With r2SCAN+rVV10, we obtain for Ca2IP (space group R-3m, #166) an elastic shear modulus of 25.1 GPa and an E-modulus of 61.8 GPa.

Calculations on LaMnSi2 (space group Cmcm, #63) with r²SCAN yield an elastic shear modulus of 62 GPa and an E-modulus of 150 GPa.

Calculations on Ag2Ge2Sr (space group I4/mmm, #139) with r²SCAN yield an elastic shear modulus of 36 GPa and an E-modulus of 91 GPa.

Calculations on B20 manganese monosilicide (space group P2_13, #198) with r²SCAN yield an elastic shear modulus of 106 GPa and an E-modulus of 268 GPa.